compound  space group  system  functional  specific surface energy [J/m2]
RuIr(11-20) slab  P-6m2  6.8 Å thin film  r²SCAN  3.44